Calculated properties

Formula, Symmetry, Theory, Remark, E_form [eV/atom], lab value
Ag2HgSnS3Se, Pm, WC, doubtful: it includes the strain energy of another functional's geometry, -0.17, -
BaAlBr6, Fm-3m, MACE-MPA-0 (machine-learned potential), -, -1.37, -
MgTl2P2, P6_3/mmc, PBEsol, -, -0.05, -
BaCaMg4Sb4, Cmme, r2SCAN, -, -0.79, -
Sr2TaPt4Si3, P-4m2, r2SCAN, -, -0.87, -
TmFeRhPb4, Pnma, PBE, -, -0.03, -
PdO2F5, P1, rev-vdW-DF2, -, -0.82, -
Cu3NbS4, I-42m, HSE06, -, -0.64, -
W3Au, Pm-3n, r2SCAN, -, 0.38, -
HgCd3Se2Te2, P3m1, PBEsol, -, -0.39, -
NaBiSn2O6, P4/mmm, r2SCAN+rVV10, -, -1.74, -
CdHg2Zn3Se6, Pmm2, PBEsol, -, -0.47, -
TiTa2Mo4, C2/m, r2SCAN, -, -0.10, -
CoPt3Ni2Ti3, Imm2, r2SCAN, -, -0.11, -
Nb3Cr, P4/mmm, AM05, doubtful: it includes the strain energy of another functional's geometry, 0.08, -
LuCuBi2, P4/nmm, AM05, doubtful: it includes the strain energy of another functional's geometry, -0.28, -
Ga3As2Sb, P-3m1, HSE06, doubtful: it includes the strain energy of another functional's geometry, -0.03, -
B6P3NSb2, P3m1, PBEsol, -, 0.17, -
Al6Sn5, R-3c, r2SCAN+D3(BJ), doubtful: it includes the strain energy of another functional's geometry, 0.17, -
FeB-type HfSi, Pnma, HSE06, -, -0.88, "formation enthalpy = -142 kJ/mol, or -0.737 eV/atom (298 K)"
CO2, Pa-3, BEEF-vdW, -, -1.43, -
TiTa3Si2C6, P3m1, MS-PBEl, -, 0.02, -
Nb3CAs, Cmcm, r2SCAN+SOC, -, -0.70, -
PtPdNiGa, Pmmm, r2SCAN, -, -0.43, -